Simulation summary

Task: estimate the PBE0-D3(BJ)//ωB97X-D3(BJ) result for the gas-phase dissociative electron attachment e⁻ + SnCl3(NEt2) → SnCl3⁻ + NEt2 (remark: not checked against measurements).
Answer: thermochemical onset at 0 K -1.62 eV

Q: What does PBE0-D3(BJ)//ωB97X-D3(BJ) give for the gas-phase dissociative electron attachment e⁻ + ScH(NHMe)2 → ScH(NHMe)⁻ + NHMe (remark: not checked against measurements)?
A: The thermochemical onset at 0 K is 3.33 eV.

Q: What does CCSD(T)//ωB97X-D3(BJ) give for the gas-phase dissociative ionization e⁻ + Mo(O)EtCl → MoEtCl⁺ + O + 2 e⁻ (remark: not checked against measurements; some of this molecule's thresholds have a large triples correction; a ground state's spin is unsure)?
A: The thermochemical onset at 0 K is 14.24 eV.

Task: estimate the B2GP-PLYP-D3(BJ)//ωB97X-D3(BJ) result for the gas-phase dissociative ionization e⁻ + OtBu → tBu⁺ + O + 2 e⁻ (parent molecule: tert-butoxyl radical) (remark: not checked against measurements).
Answer: thermochemical onset at 0 K 10.50 eV

Task: estimate the B2GP-PLYP-D3(BJ)//ωB97X-D3(BJ) result for the gas-phase dissociative ionization e⁻ + ZrF4(NCMe) → ZrF4 + MeCN⁺ + 2 e⁻ (NCMe: acetonitrile) (remark: not checked against measurements).
Answer: thermochemical onset at 0 K 12.87 eV

Q: What does r²SCAN-D4//ωB97X-D3(BJ) give for the gas-phase dissociative ionization e⁻ + BCl2(NCO) → BCl(NCO) + Cl⁺ + 2 e⁻ (remark: not checked against measurements)?
A: The thermochemical onset at 0 K is 17.95 eV.

Q: What does B2GP-PLYP-D3(BJ)//ωB97X-D3(BJ) give for the gas-phase ion-pair formation e⁻ + Hdmae → CH2NMe2⁺ + CH2OH⁻ + e⁻ (parent molecule: 2-dimethylaminoethanol) (remark: not checked against measurements)?
A: The thermochemical onset at 0 K is 9.05 eV.

Task: estimate the PBE0-D3(BJ)//ωB97X-D3(BJ) result for the gas-phase ion-pair formation e⁻ + SnMe(OMe)2 → Sn(OMe)2⁺ (rearranged) + CH3⁻ + e⁻ (remark: not checked against measurements).
Answer: thermochemical onset at 0 K 9.14 eV